Calculated properties

1. RhSnS [P21/c]: r²SCAN calculated least direct gap with spin-orbit coupling 0.53 eV
2. half-Heusler FeTiTe: r²SCAN calculated least direct gap with spin-orbit coupling 1.74 eV
3. BaPtTeO6 [P312]: r²SCAN calculated least direct gap with spin-orbit coupling 2.47 eV
4. Cu2CdSnSe2S2 [Fmm2]: r²SCAN calculated least direct gap with spin-orbit coupling 0.17 eV
5. SrTeO₄ [Pbcn]: r²SCAN calculated least direct gap with spin-orbit coupling 3.21 eV
6. CaSn(PO₄)₂ [C2/m]: r²SCAN calculated least direct gap with spin-orbit coupling 4.52 eV
7. Cs₂TlNbS₄ [C2/m]: r²SCAN+rVV10 calculated least direct gap with spin-orbit coupling 2.62 eV
8. CsTa(PO₄)₂ [C2/m]: r²SCAN calculated least direct gap with spin-orbit coupling 3.98 eV
9. ordered W₀.₅Mo₀.₅O₃ [R3m]: r²SCAN calculated least direct gap with spin-orbit coupling 2.30 eV
10. Rb₂PtS₂ [Immm]: r²SCAN+rVV10 calculated least direct gap with spin-orbit coupling 2.13 eV
11. chalcopyrite BeSnAs₂ [I4̄2d]: r²SCAN calculated least direct gap with spin-orbit coupling 1.09 eV
12. Sr₂Bi₂O₂Te₃ [C2/m]: r²SCAN+rVV10 calculated least direct gap with spin-orbit coupling 0.71 eV